First-principles data

Formula, Space group, Case, Method, Result
cubic Zr4Fe2N, Fd-3m, -, r2SCAN meta-GGA, mean force-constant self-term for Zr 179 N/m; mean force-constant self-term for Fe 95 N/m; mean force-constant self-term for N 179 N/m
BaMg2Al2N4, Cm, at 300 K, r2SCAN meta-GGA, size of cubic forces relative to harmonic forces in per cent for classical thermal motion 14; % of heat-carrying phonon scattering from 4ph processes 4; percentage contribution of tunneling to thermal conductivity 2